Crystal	Symmetry	System	Functional	Result
platinum digermanide (PtGe₂)	Pnnm, no. 58	+1.2% strain applied along the [001] axis	r2SCAN meta-GGA	min. optical phonon freq. at Γ (imag. as negative) 80.51 cm^-1
BaMgAg₂In₂	P3̄m1, no. 164	-	r2SCAN meta-GGA	enthalpy of formation -0.34 eV per atom
Al₃BP₃Sb	P3m1, no. 156	-	DFT-LDA	electronic density of states near the Fermi level (within about 0.2 eV) 0.145 states/eV per atom
GaAl₂PAs₂	I4̄m2, no. 119	-2% strain applied along the [001] axis	vdW-DF3-opt1	average volume per atom 21.9 Å3/atom